compound, system, functional, remark, result
"β-Si3N4(0001) surface with OH and NH densities of 6.0 and 6.0 nm⁻², respectively", "tetrakis(dimethylamido)hafnium adsorbed on a full inhibitor layer of (dimethylamino)trimethylsilane (bound by SiMe3(NMe2) + H* → SiC3H9* + C2H7N; 2.0 per nm²), lateral cell area 1.50 nm², under 10 Pa of gas", transition-state theory on HSE06-D3(BJ)//r2SCAN+rVV10, not checked against measurements; the slab has a lower form; with estimated vibrations, "log10(equilibrium coverage) of the molecularly adsorbed species at 250 °C, as a fraction of sites and with reactions neglected -10.4"
clean Cu(111), "NH3 adsorbed on a full inhibitor layer of acetic acid (bound by AcOH → C2H3O2* + ½ H2; 6.7 per nm²), lateral cell area 1.48 nm², under 10 Pa of gas", transition-state theory on optB88-vdW//r2SCAN+rVV10, r2SCAN+rVV10 missed its lab check on layers' densities and losses; includes a rearrangement of the surface, "log10(equilibrium coverage) of the molecularly adsorbed species at 250 °C, as a fraction of sites and with reactions neglected -10.3"
clean Ru(0001), "tetrakis(dimethylamido)hafnium adsorbed on a full inhibitor layer of butanethiol (bound by BuSH → C4H9S* + ½ H2; 5.7 per nm²), less one molecule per cell,, lateral cell area 1.57 nm², under 10 Pa of gas", transition-state theory on rev-vdW-DF2//r2SCAN+rVV10, not checked against measurements; with estimated vibrations, "log10(equilibrium coverage) of the molecularly adsorbed species at 250 °C, as a fraction of sites and with reactions neglected -10.3"
clean Mo(110), "butylphosphonic acid adsorbed, lateral cell area 1.12 nm², under 10 Pa of gas", transition-state theory on rev-vdW-DF2//r2SCAN+rVV10, this method missed its lab check on desorption, "log10(equilibrium coverage) of the molecularly adsorbed species at 250 °C, as a fraction of sites and with reactions neglected 0.0"
"SiOCH, modeled as methylated amorphous SiO2 with 2.8 Si-CH3 and 1.4 OH per nm²", "H2 adsorbed on a full inhibitor layer of hexafluoroacetylacetone (enol) (bound by Hhfac + OH* → C5HO2F6* + H2O; 0.7 per nm²), lateral cell area 1.45 nm², under 10 Pa of gas", transition-state theory on HSE06-D3(BJ)//r2SCAN+rVV10, r2SCAN+rVV10 missed its lab check on layers' densities and losses; one patch of a glass that a learned potential made; the slab may have a lower form, "log10(equilibrium coverage) of the molecularly adsorbed species at 250 °C, as a fraction of sites and with reactions neglected -7.2"
"hydroxylated monoclinic ZrO2(-111), with 4.5 bridging OH per nm²", "(cyclopentadienyl)trimethoxohafnium adsorbed, 1.33 nm² cell, gas at 10 Pa", transition-state theory on rev-vdW-DF2//r2SCAN+rVV10, not checked against measurements; includes a rearrangement of the surface, "log10(equilibrium coverage) of the molecularly adsorbed species at 250 °C, as a fraction of sites and with reactions neglected 0.0"
clean W(110), "MoCl5 adsorbed on a full inhibitor layer of butanoic acid (bound by nPrCOOH → C4H7O* + O* + ½ H2; 4.0 per nm²), lateral cell area 1.48 nm², under 10 Pa of gas", transition-state theory on optB88-vdW//r2SCAN+rVV10, not checked against measurements; with estimated vibrations, "log10(equilibrium coverage) of the molecularly adsorbed species at 400 °C, as a fraction of sites and with reactions neglected -5.0"
amorphous HfO2 surface bearing 6.7 OH groups per nm², "methoxo(methyl)bis(methylcyclopentadienyl)hafnium adsorbed, lateral cell area 1.19 nm², under 10 Pa of gas", transition-state theory on optB88-vdW//r2SCAN+rVV10, not checked against measurements; one patch of a glass that a learned potential made, "log10(equilibrium coverage) of the molecularly adsorbed species at 250 °C, as a fraction of sites and with reactions neglected -0.2"
clean Pt(111), "tetrakis(dimethylamido)hafnium adsorbed, lateral cell area 1.07 nm², under 10 Pa of gas", transition-state theory on optB88-vdW//r2SCAN+rVV10, not checked against measurements; its electronic state is in doubt, "log10(equilibrium coverage) of the molecularly adsorbed species at 250 °C, as a fraction of sites and with reactions neglected 0.0"
bare (100) face of TiN, "bis(cyclopentadienyl)ruthenium adsorbed on a full inhibitor layer of ethanol (bound by EtOH → C2H5O* + ½ H2; 6.7 per nm²), less one molecule per cell,, lateral cell area 1.78 nm², under 10 Pa of gas", transition-state theory on optB88-vdW//r2SCAN+rVV10, not checked against measurements; its electronic state is in doubt; with estimated vibrations, "log10(equilibrium coverage) of the molecularly adsorbed species at 250 °C, as a fraction of sites and with reactions neglected -4.7"
amorphous Al2O3 surface bearing 7.2 OH groups per nm², "Mo(CO)6 adsorbed on a full inhibitor layer of iodoethane (bound by EtI + H* → C2H5* + HI; 4.5 per nm²), less one molecule per cell,, lateral cell area 1.11 nm², under 10 Pa of gas", transition-state theory on HSE06-D3(BJ)//r2SCAN+rVV10, not checked against measurements; one patch of a glass that a learned potential made; the slab has a lower form; with estimated vibrations, "log10(equilibrium coverage) of the molecularly adsorbed species at 250 °C, as a fraction of sites and with reactions neglected -7.5"
amorphous Ta2O5 surface bearing 4.7 OH groups per nm², "HfCl4 adsorbed on a full inhibitor layer of (dimethylamino)trimethylsilane (bound by SiMe3(NMe2) + H* → SiC3H9* + C2H7N; 3.9 per nm²), lateral cell area 1.27 nm², under 10 Pa of gas", transition-state theory on optB88-vdW//r2SCAN+rVV10, not checked against measurements; one patch of a glass that a learned potential made; the slab has a lower form; with estimated vibrations, "log10(equilibrium coverage) of the molecularly adsorbed species at 250 °C, as a fraction of sites and with reactions neglected -7.7"